DFT results

compound	space group	case	functional	remark	electron effective mass [mₑ]
Hf3TiO8	P2/m	at 3 GPa	DFT-PBE	doubtful	1.65
ordered HfS1.2Se0.8	Cm, monoclinic	-2% equibiaxial strain in (001)	rev-vdW-DF2	doubtful	0.43
YAl3B2N6	P3m1, trigonal	-	DFT (LDA)	-	1.54
SnGe2SiO8	P3, trigonal	P = 15 GPa	DFT-PBEsol	-	0.64